First-principles data

With HSE06, we obtain for TlAgUS3 (Cmcm) a computed least direct gap of 1.99 eV.

Calculations on Cs3IrF7 (P4/mbm) with r²SCAN yield a computed least direct gap of 0.52 eV.

With HSE06, we obtain for Li4ZnMnO6 (C2) a computed least direct gap of 1.29 eV.

With HSE06, we obtain for K3MgIn3Cl8 (R-3m) a computed least direct gap of 4.07 eV and a computed band gap with spin-orbit coupling of 4.00 eV.

Calculations on strontium sulfate (I4_1/a) with HSE06 yield a computed least direct gap of 8.16 eV and a computed band gap with spin-orbit coupling of 7.97 eV.

With HSE06, we obtain for Rb2CoFeS4 (Fddd) a computed least direct gap of 1.83 eV.

Calculations on C26H24Cl6N2O2Pt (P-1) with HSE06 yield a computed least direct gap of 2.88 eV, a computed band gap with spin-orbit coupling of 2.88 eV and a computed least direct gap with spin-orbit coupling of 2.93 eV.

With HSE06, we obtain for CeCl6F2 (P-1) a computed least direct gap of 1.68 eV, a computed band gap with spin-orbit coupling of 1.55 eV and a computed least direct gap with spin-orbit coupling of 1.58 eV.

Calculations on Li3CrH7 (Cm) with HSE06 yield a computed least direct gap of 3.99 eV.

Calculations on Cs2Cu2NbTe4 (C222) with HSE06 yield a computed least direct gap of 0.58 eV.

Calculations on Ba2BiI (R-3m) with HSE06 yield a computed least direct gap of 1.47 eV, a computed band gap with spin-orbit coupling of 0.87 eV and a computed least direct gap with spin-orbit coupling of 1.10 eV.

With HSE06, we obtain for BaSrCe2O6 (P2_1/m) a computed least direct gap of 4.17 eV, a computed band gap with spin-orbit coupling of 3.90 eV and a computed least direct gap with spin-orbit coupling of 3.90 eV.

Calculations on Tl2UPuSe4 (P2/m) with HSE06 yield a computed least direct gap of 1.37 eV.

Calculations on Li3CuS2 (Ibam) with r²SCAN yield a computed least direct gap of 2.25 eV.

Calculations on FrBr4 (P2_1/c) with r2SCAN+rVV10 yield a computed least direct gap of 2.35 eV, a computed band gap with spin-orbit coupling of 2.24 eV and a computed least direct gap with spin-orbit coupling of 2.26 eV.

With r²SCAN, we obtain for TcPO5 (C2/c) a computed least direct gap of 0.34 eV.

Calculations on NaAg2AsS4 (I-42m) with HSE06 yield a computed least direct gap of 2.25 eV and a computed band gap with spin-orbit coupling of 2.08 eV.

Calculations on C2H12B2N2 (P2_1/c) with HSE06 yield a computed least direct gap of 7.74 eV and a computed band gap with spin-orbit coupling of 7.61 eV.

Calculations on Cs3Rb2IrO6 (C2/m) with HSE06 yield a computed least direct gap of 1.00 eV.

Calculations on C11H18O3 (P2_1) with HSE06 yield a computed least direct gap of 5.77 eV and a computed band gap with spin-orbit coupling of 5.73 eV.

Calculations on Mn2FeNbO6 (R3) with GW (G0W0@r2SCAN) yield a computed least direct gap of 2.23 eV, a computed band gap with spin-orbit coupling of 2.18 eV, a quasiparticle weight at valence top of 0.67 and a quasiparticle weight at conduction bottom of 0.60.

Calculations on InCr5S8 (C2/m) with HSE06 yield a computed least direct gap of 2.22 eV.

With r2SCAN+U, we obtain for LiPuO4 (P2_1/c) a computed least direct gap of 1.96 eV and a computed band gap with spin-orbit coupling of 1.28 eV.

Calculations on CdHf2TeO8 (Cmmm) with HSE06 yield a computed least direct gap of 4.13 eV, a computed band gap with spin-orbit coupling of 3.79 eV and a computed least direct gap with spin-orbit coupling of 4.14 eV.